DFT results

## N2 interstitial in amorphous In-Ga oxide with a cation ratio of In:Ga = 3:1, relative to N2 in the gas phase, Fermi level at the CBM, averaged over positions next to voids
HISS results
remark: a learned potential made the glass; not checked against measurements; without dispersion
formation energy (charge 0): 1.59 eV

## InN (space group P63mc), growth-type intrinsic stacking fault (I1) on (0001), periodic images 49 Å apart
TASK on r2SCAN geometries results
remark: not checked against measurements
computed band gap narrowing: 0.036 eV
valence band edge relative to the perfect crystal's: 0.019 eV
conduction band edge relative to the perfect crystal's: -0.017 eV

## H interstitial in 1:2:1 (In:Ga:Zn) amorphous In-Ga-Zn oxide, averaged over sites
r2SCAN meta-GGA results
remark: a learned potential made the glass; not checked against measurements
lowest single-hop barrier (charge +1, the proton moves to another O): 0.76 eV

## aqueous-phase [Si(C2HO4)(OH)3(H2O)], trigonal bipyramidal, singlet, ligand bound by 1 carboxyl O, protonated at carboxyl O; ligand, in any protonation state: oxalate
ωB97M-V/SMD//B3LYP-D4 with no outer waters results
HOMO energy: -10.664 eV
LUMO energy (may be a diffuse state): 0.392 eV
continuum solvation energy: -103.3 kJ/mol
dipole moment: 9.14 D

## gas-phase dissociative electron attachment e⁻ + Li(MeCp) → Li + MeCp⁻
B2GP-PLYP-D3(BJ)//ωB97X-D3(BJ) results
remark: not checked against measurements
thermochemical threshold energy at 0 K: 1.84 eV

## gas-phase reaction e + CH2F2 → CHF2 + H⁺ + 2e
PBE0-D3(BJ)//ωB97X-D3(BJ) results
thermochemical threshold energy at 0 K: 17.75 eV

## face-centered cubic Rh
r2SCAN + spin-orbit coupling + Boltzmann transport results
electron mean free path at 295 K, as ρλ over the phonon-limited resistivity: 6.91 nm
current-weighted electron mean free path at 295 K: 7.54 nm

## zinc-blende AlAs (space group F-43m), chlorine atom occupying an arsenic lattice site, N_defect = 1e20 cm^-3, charge state +2, free-carrier scattering omitted
PBEsol (partly with r2SCAN force constants) + T-matrix and Boltzmann transport results
remark: the same calculation in r2SCAN missed its lab check on dopants that give free carriers; the defect's scattering is probably a little low; rough, as an atom is too loosely held to be harmonic
lattice thermal conductivity at 200 K: 20.4 W/(m K)
lattice thermal conductivity at 400 K: 15.0 W/(m K)
lattice thermal conductivity at 600 K: 11.6 W/(m K)

## gaseous WOF4
PBE0-D3(BJ) results
dipole moment: 0.40 D
HOMO energy: -11.69 eV
computed HOMO-LUMO gap: 7.70 eV
zero-point energy: 34.0 kJ/mol
standard entropy at 298 K: 340 J/(mol K)
harmonic wavenumber of the strongest infrared band: 705 cm-1

## ZrSiO4 (space group I41/amd), Al on Si's site, in its lowest form at each charge
r2SCAN meta-GGA results
remark: not checked against measurements
relaxation volume (charge -1, Fermi level at the valence band top): 5.1 Å³
relaxation volume (charge -1, Fermi level at the conduction band bottom): 0.6 Å³
slope of the formation energy with tensile biaxial strain in the (001) plane (charge -1, Fermi level at the valence band top): -28 meV/%
slope of the formation energy with tensile strain under uniaxial stress along [100] (charge -1, Fermi level at the valence band top): -13 meV/%

## α-cristobalite SiO2(101) with 4.9 single silanols per nm², O atom (in C4H9AlO; bonded to C and Al; accepting an H bond from O) of the adsorbed product of the step O-AlMe(OiPr)* + H → O-AlMe(OCMe2)* + H2 (earlier: AlMe2(OiPr) monomer binds at O-H and loses Me as CH4), coverage 0.61 per nm²
r2SCAN ΔSCF on r2SCAN+rVV10 geometries results
remark: not checked against measurements; the product may have lower forms
core-level O 1s binding-energy shift (relative to O bonded to C and Al in gaseous AlMe2(OiPr)): 0.27 eV
initial-state part of the O 1s shift (relative to O bonded to C and Al in gaseous AlMe2(OiPr)): 0.88 eV
final-state (screening) part of the O 1s shift (relative to O bonded to C and Al in gaseous AlMe2(OiPr)): -0.61 eV

## the aqueous equilibrium C6H8O7 ⇌ C6H7O7⁻ + H⁺, ligand, in any protonation state: citrate
PBE0-D3(BJ)/SMD//B3LYP-D4 with no outer waters and a literature proton hydration energy results
remark: the same calculation in ωB97M-V/SMD missed its lab check; the method's mean absolute error on like measurements is 3.8 log units
pKa at 25 °C: 5.4

## amorphous indium gallium oxide with an atomic In:Ga ratio of 1:5, Ga atom (neighbours O at 1.88, 1.89, 1.94, 1.98 and 1.99 Å; nearest metal Ga at 2.80 Å; 2.9 Å from the defect) at interstitial H (charge 0; as H on metal; nearest metals Ga at 2.1 Å, Ga at 2.2 Å, Ga at 2.9 Å, Ga at 2.9 Å and In at 3.1 Å)
LAK on r2SCAN geometries results
remark: a learned potential made the glass; the structure isn't a minimum in HSE06; this form is never the stable one in HSE06
net s spin on the atom (in its PAW sphere): -0.002 electrons
net p spin on the atom (in its PAW sphere): -0.003 electrons
net d spin on the atom (in its PAW sphere): 0.001 electrons

## the aqueous equilibrium [Bi(H2O)8]³⁺ + NH3 ⇌ [Bi(NH3)(H2O)7]³⁺ + H2O
DLPNO-CCSD(T)/CBS//B3LYP-D4 plus ωB97M-V/SMD solvation with no outer waters results
remark: the same calculation in ωB97M-V/SMD missed its lab check; the method's mean absolute error on like measurements is 9.5 log units
log10 of the binding constant at 25 °C: 4.9

## the aqueous cleavage of the Si-N bond of Si(OSiH3)2(OH)-NHSiH3 (a cluster model of silicon oxynitride) by water (helped by H3PO4), 3 further explicit waters, etchant at 1 mol/L, associative path
ωB97M-V/C-PCM//B3LYP-D4 results
remark: this method missed its lab check; the change with temperature is unreliable; ωB97M-V's Si-N barriers are far below those from measured etch rates
log10 of the Eyring rate per bond in s⁻¹ (80 °C, 1 mol/L of etchant): 1.7
log10 of the Eyring rate per bond in s⁻¹ (160 °C, 1 mol/L of etchant): 1.8

## pyrite-type OsO2, relaxed using the r2SCAN functional
r2SCAN + spin-orbit coupling results
mean Fermi velocity: 2.01 ×10⁵ m/s

## amorphous indium gallium zinc oxide with an atomic ratio of In:Ga:Zn = 2:3:1, Ga atom (with a share of the trapped electrons; neighbours O at 1.82, 1.91 and 1.92 Å; nearest metal In at 2.69 Å; 1.37 Å from the defect) at an O vacancy (charge 0; the missing O was bonded to 1 In, 1 Ga and 1 Zn; nearest metals Ga at 1.4 Å, Zn at 2.0 Å, In at 2.0 Å, In at 3.3 Å and Zn at 3.4 Å)
r2SCAN meta-GGA results
remark: such values missed their lab check; a learned potential made the glass
quadrupole coupling C_Q of ⁷¹Ga: 26.4 MHz
field-gradient asymmetry η: 0.49

## decomposition of surface-bound CH3OH to surface-bound CH2OH and hydrogen adatom on Ir(111)
rev-vdW-DF2 results
C-H distance in the transition state (breaking bond): 1.53 Å
magnitude of the transition state's imaginary frequency (rigid slab): 759 cm-1
net Bader charge on the adsorbate in the transition state: 0.14 e
zero-point correction to the forward barrier: -0.16 eV

## CHCHCHCHCH on Al-terminated θ-CuAl2(001)
rev-vdW-DF2 results
remark: this method missed its lab check
formation energy (against CH4(g) and H2(g)): 5.06 eV

## the gas-phase reaction SbH2(OiPr) → SbH2(OH) + propene
transition-state theory on ωB97M-V//PBE0-D3(BJ) results
remark: not checked against measurements
log10 of the high-pressure rate constant in s⁻¹ (200 °C): -14.1
log10 of the high-pressure rate constant in s⁻¹ (300 °C): -9.2
log10 of the high-pressure rate constant in s⁻¹ (400 °C): -5.8

## fluorine interstitial in a-InGaZnO4, site occupied as fluoride at defect charge -1, F lying 1.93 Å from one Ga and 2.01 and 2.29 Å from two Zn cations, electron chemical potential at the CBM, ½F2 reference state
r2SCAN meta-GGA results
remark: a learned potential made the glass; not checked against measurements; one site in one model
formation energy (charge -1): -3.49 eV

## gas-phase dissociation Cu(OH)(Me-amd)⁺ → Cu(Me-amd)⁺ + OH, Me-amd: N,N'-dimethylacetamidinato
ωB97M-V//ωB97X-D3(BJ) results
remark: not checked against measurements; a ground state's spin is unsure
dissociation energy at 0 K: 2.47 eV

## Cl/Si0.5Ge0.5(100)-(2×1) at a coverage of 1 Cl per dimer atom, recoil ejection of GeCl from the surface, kick 25° from the outward normal at a random open azimuth to the group GeCl as a whole, which has 2 Ge-Ge and 1 Ge-Si bonds to the surface and whose Ge lies 2.05 Å below the highest atom, 1.22 nm² cell at 0 K, one trajectory after a recoil of 7.157 eV
r2SCAN molecular dynamics results
gain in potential energy (at 184.56 fs): 5.21 eV
gain in potential energy (at 228.28 fs): 5.28 eV
gain in potential energy (at 272 fs): 5.34 eV
gain in potential energy (at 315.72 fs): 5.37 eV

## hydroxylated α-Al2O3(0001) (15.3 μ-OH nm⁻²) after adsorbing 0.7 HF nm⁻², 1.37 nm² supercell
rev-vdW-DF2//r2SCAN+rVV10 results
remark: a rebuilt layer, which a real surface needn't reach
shift of the vacuum level from the unmodified surface (against the potential deep in the slab): 0.07 eV

## bare Ru(0001), CF3C2H4SH adsorbed, 1.01 nm² cell
r2SCAN+rVV10 results
change in the cell's dipole moment on adsorption (positive if its positive end points outward): 0.34 e Å
change in work function on adsorption: -0.61 eV
zero-point correction to the adsorption energy: 0.03 eV
harmonic entropy of adsorption (250 °C, 1 bar): -200 J/(mol K)

## gas-phase dissociative electron attachment e⁻ + AlCl2(OMe) → AlCl(OMe)⁻ + Cl
PBE0-D3(BJ)//ωB97X-D3(BJ) results
remark: not checked against measurements
thermochemical threshold energy at 0 K: 3.03 eV

## rutile TiO2 with 2 Al for Ti and 1 O vacancy in 16 formula units, lowest arrangement found, (110) film clamped to the lattice of RuO2, space group Cm, the ideal rutile cell's axes a ≤ b, single domain at 0 K and fixed strain
DFT-LDA results
remark: the same calculation in r2SCAN+rVV10 missed its lab check; the rutile cell can't hold a distortion that may lower it; for one orientation of the dopants; the cell is polar, so this may be a frozen ferroelectric's response; undoped rutile TiO2 comes out much too soft
lowest principal static permittivity: 61.0
middle principal static permittivity: 69.7
highest principal static permittivity: 81.7

## isolated Ag⁰–Au⁰ atom pair, screened-to-unscreened ratio of the internuclear potential, for the lowest state found
scalar-relativistic r2SCAN results
remark: not checked against measurements
screening function (0.9 Å apart): 0.00782
screening function (1 Å apart): 0.00551
screening function (1.1 Å apart): 0.00391
screening function (1.2 Å apart): 0.00277
screening function (1.3 Å apart): 0.00194
screening function (1.4 Å apart): 0.00135

## the reaction Rh(Cp)* + H* → Rh* + CpH* on Si-terminated MnP-type RhSi(011) (axes b < a < c)
harmonic transition-state theory on rev-vdW-DF2 results
remark: this method missed its lab check on barriers; the path may rise further; only an estimate, as no saddle converged
log10 of the forward rate constant in s⁻¹ (200 °C, per site at unit coverages): -11.4
log10 of the forward rate constant in s⁻¹ (300 °C, per site at unit coverages): -7.3
log10 of the forward rate constant in s⁻¹ (400 °C, per site at unit coverages): -4.4
log10 of the backward rate constant in s⁻¹ (300 °C, per site at unit coverages): 1.6

## decomposition of surface-bound Zn(C2H5)F to surface-bound Zn(C2H5) and fluorine adatom on Mo(110)
optB88-vdW//rev-vdW-DF2 results
remark: this method puts whole depositions too far uphill
reaction energy (each species adsorbed separately): -0.48 eV

## amorphous indium gallium zinc oxide with an atomic ratio of In:Ga:Zn = 1:3:6, Zn atom (with a share of the trapped electrons; neighbours O at 1.90, 1.95 and 2.03 Å; nearest metal Zn at 2.58 Å; 2.61 Å from the defect) at an O vacancy holding one H (charge -1; as H on metal; the missing O was bonded to 2 Ga and 2 Zn; nearest metals Ga at 1.8 Å, Ga at 2.2 Å, Zn at 2.4 Å, Zn at 2.6 Å and Zn at 2.9 Å)
r2SCAN meta-GGA results
remark: a learned potential made the glass; metals trap two of the electrons, and in HSE06 such forms are almost never as stable as charge +1
gain of s electrons in the atom's sphere (relative to the same atom without the defect): 0.06

## Si2N2O (space group Cmc21), zinc atom occupying a silicon lattice site, net charge -2 e
r2SCAN meta-GGA results
remark: such values missed their lab check
initial-state O 1s binding-energy shift from the perfect crystal (one atom 1.9 Å from the defect's centre): -3.06 eV
initial-state N 1s binding-energy shift from the perfect crystal (one atom 1.9 Å from the defect's centre): -2.64 eV
initial-state N 1s binding-energy shift from the perfect crystal (mean over 2 atoms 2.0 Å from the defect's centre): -2.65 eV
initial-state N 1s binding-energy shift from the perfect crystal (mean over 2 atoms 3.2 Å from the defect's centre): -1.38 eV
initial-state O 1s binding-energy shift from the perfect crystal (one atom 3.4 Å from the defect's centre): -1.32 eV
initial-state N 1s binding-energy shift from the perfect crystal (one atom 3.6 Å from the defect's centre): -1.29 eV